Computed values

In experiments on MoC (P-6m2), the formation enthalpy is -8.4 kJ/mol (simple hexagonal, 298 K).
Task: estimate the GGA-PBEsol result for γ-molybdenum monocarbide (P-6m2).
Answer: formation energy per atom -0.23 eV atom⁻¹

Task: estimate the MACE-MPA-0 (machine-learned potential) result for orthorhombic Cd2SnGeSb4 (Ama2).
Answer: formation energy per atom 0.02 eV atom⁻¹

Q: What does PET-OMat-S (machine-learned potential) give for SnSi6C3Ge4 (Cm)?
A: The formation energy per atom is 0.19 eV atom⁻¹.

Task: estimate the MACE-MPA-0 (machine-learned potential) result for hexagonal Sc5In3 (P63/mcm).
Answer: formation energy per atom -0.36 eV atom⁻¹

Q: What does rMS-RPBEl give for rhombohedral Ti5Al2CN2 (R-3m) (remark: doubtful: it includes the strain energy of another functional's geometry)?
A: The formation energy per atom is -1.07 eV atom⁻¹.

Q: What does r²SCAN give for tetragonal Ir4Mg3Si (I4/mmm)?
A: The formation energy per atom is -0.53 eV atom⁻¹.

Task: estimate the LDA result for monoclinic Au3Cd2AsO6 (C2/m) (remark: doubtful: it includes the strain energy of another functional's geometry).
Answer: formation energy per atom -0.95 eV atom⁻¹

Q: What does mBEEF give for tetragonal CsRbCd2Bi2 (P4mm) (remark: doubtful: it includes the strain energy of another functional's geometry)?
A: The formation energy per atom is -0.38 eV atom⁻¹.

Q: What does PET-MAD-S 1.6 (machine-learned potential) give for monoclinic TlAgCdS2 (P2/c)?
A: The formation energy per atom is -0.47 eV atom⁻¹.

Task: estimate the MACE-MPA-0 (machine-learned potential) result for orthorhombic Cr4FeIr4 (Imm2).
Answer: formation energy per atom -0.06 eV atom⁻¹

Task: estimate the LDA result for hexagonal ZrAgSn (P-62m).
Answer: formation energy per atom -0.25 eV atom⁻¹

As measured, WC (P-6m2) has a formation enthalpy of -40.2 kJ/mol (298 K).
Task: estimate the GGA-PBEsol result for cubic tungsten carbide (P213).
Answer: formation energy per atom 0.70 eV atom⁻¹